Computed values

r2SCAN gives interstitial Ca at the perfect 60° dislocation in Si (Fd-3m) (Burgers vector 1/2⟨110⟩, line along ⟨110⟩, glide plane (111), core structure: glide set, with a 5/7 ring and its core atoms paired along the line, one defect per 15.4 Å of line) a nearest-neighbour distance of Ca in the bulk, charge state +2 of 2.58 Å and a Löwdin charge of Ca in the bulk, charge state +2 of 1.78 e.
HSE06 predicts that a P vacancy with added F near the interface of pseudomorphic In0.5Ga0.5As on InP(001) (2.3 Å into the InP from interface 1) (remark: one site in one model; includes a wider rearrangement of the stack; not checked against measurements) has a F binding energy at fixed charge state q = 0 (free-atom reference, positive = bound) of 5.04 eV and a binding energy with respect to free atomic fluorine for a Fermi level at the In0.5Ga0.5As conduction-band edge (positive means favourable) of 4.89 eV.
PBEsol gives iron at the coincidence boundary joining the (110) planes of molybdenum and body-centred cubic tantalum (interfacial solute density of one atom per 0.63 nm², 9:8 surface cells in coincidence at 19.5°, tantalum layer strained by 1.1% and 1.1%) (remark: not checked against measurements; an idealized interface, with no sites tried inside the Ta; an atom of the conductor has entered the other material) a min E_seg vs. substitutional solute in bulk Mo (E_seg < 0: segregation favored) of -0.98 eV.
HSE06 predicts that C on Si's site next to P on Si's site in 4H-SiC (P63mc) (4H polytype, charge 0, spin 1/2, on the quasi-cubic site of Si and the quasi-cubic site of Si, about C1 symmetry, nucleus: Si with 4 C at 1.88 to 1.89 Å, 2.67 Å from the atom with the most spin) (remark: this charge is never the stable one; the isotropic part lacks core polarization) has a ²⁹Si Fermi contact term of -65.6 MHz and an anisotropic HF interaction constant b for ²⁹Si (defined by A∥ = a + 2b) of -3.28 MHz.
HSE06 on r²SCAN geometries gives an O atom (neighbours Zn at 1.87 Å (which has 3 O), Zn at 2.01 Å (4 O), Zn at 2.03 Å (3 O), Zn at 2.03 Å (5 O); 2.61 Å from the defect) at an O vacancy holding one H (charge +1; as H on metal; the missing O was bonded to 4 Zn; nearest metals Zn at 1.7 Å, Zn at 1.9 Å, Zn at 2.1 Å, Zn at 2.4 Å and Zn at 3.4 Å) in non-crystalline Ga-Zn oxide of metal composition Ga:Zn = 1:2 (remark: such values missed their lab check; a learned potential made the glass) a ¹⁷O C_Q of -3.35 MHz and an electric field gradient asymmetry parameter of 0.71.
r²SCAN+rVV10 predicts that GeH4 on α-cristobalite SiO2 (101) with 4.9 F per square nanometre (0.61 intact molecules per nm²) has a surface deformation energy of 0.00 eV, a distortion energy of the adsorbate, E_dist,ads of 0.00 eV, a ΔE_int of the deformed adsorbate and slab of -0.21 eV, an adsorption energy contribution from nonlocal vdW correlation of -0.13 eV, a change in zero-point vibrational energy on adsorption of 0.03 eV and a maximum adsorbate vibrational wavenumber (harmonic approximation) of 2182 cm^-1.
harmonic transition-state theory on r²SCAN+rVV10//rev-vdW-DF2 predicts that the reaction SiH2Cl2* → SiHCl2* + H* on Si-terminated CoSi2(111) precovered with 3.4 (EtCp) per nm² (1.49 nm² cell) (remark: the same calculation in rev-vdW-DF2 missed its lab check on clean surfaces' barriers; the layer has a lower arrangement that the search missed; the barrier may be too high, as the path starts above the reactants' lowest state; DFT didn't follow the whole path) has a log10(k1/s⁻¹), forward step, T = 200 °C of 0.1, a log10(k1/s⁻¹), forward step, T = 300 °C of 2.1, a log10(k1/s⁻¹), forward step, T = 400 °C of 3.4 and a log10 γ (reaction probability per gas-phase collision with the surface, no blocking by the layer, 300 °C) of -10.6.
RPBE//rev-vdW-DF2 gives the dissociation of adsorbed HfH(NH2)F into adsorbed Hf(NH2)F and H on the Hf/N-terminated HfN(100) surface (remark: this method puts whole depositions too far uphill) an energy change of the surface reaction, each species adsorbed on its own of 0.22 eV.
r²SCAN+rVV10 gives N2O adsorbed on bare GaAs(110) (coverage 0.74 per nm², intact) (remark: this method missed its lab check; at best metastable, as a reacted form is lower in r2SCAN+rVV10) an adsorption energy, defined as E(adsorbate/surface) − E(surface) − E(free adsorbate) of -0.33 eV.
r²SCAN+rVV10 with PBEsol's Born charges and ε∞ predicts that NaCl-type CaO with 2 Zn substituted for Ca per 16 formula units (one quasi-random cell, stress-free, space group Fmm2, pseudocubic axes a ≤ b ≤ c, single domain at 0 K and fixed strain) (remark: this method missed its lab check; functionals disagree on whether it's polar) has a lowest eigenvalue of ε(0) of 24.0, a second-largest principal static dielectric constant of 28.1 and a highest principal value of the static permittivity tensor of 58.0.
PBEsol on r²SCAN geometries predicts that Cr migration by the interstitial mechanism in Nb (Im-3m) (remark: not checked against measurements) has a highest saddle-point energy along the Cr diffusion path relative to bulk Cr of 3.29 eV.
r²SCAN with a full core hole gives an O atom (neighbours In at 2.06 Å (which has 5 O), In at 2.10 Å (5 O), In at 2.17 Å (5 O); 2.54 Å from the defect) at an O vacancy (charge 0; the missing O was bonded to 3 In and 1 Ga; nearest metals Ga at 1.5 Å, In at 2.2 Å, In at 2.2 Å, In at 2.8 Å and In at 3.6 Å) in amorphous In-Ga-Zn-O (In:Ga:Zn = 10:1:1) (1 eV broadening applied, energy calibrant: measured ZnO peak) (remark: such values missed their lab check; a learned potential made the glass; the structure isn't a minimum in HSE06; includes a lasting rearrangement of the glass) an oxygen K-edge photoabsorption onset (defined by σ reaching 0.25 Mb) of 530.70 eV, a center of gravity of the O K-edge absorption from 528 to 548 eV of 537.99 eV, an O K-edge XAS peak position (1st of 3 peaks) of 532.2 eV, an O K-edge absorption peak energy (2nd of 3 peaks) of 535.7 eV and an oxygen K-edge NEXAFS peak position (3rd peak out of 3) of 539.5 eV.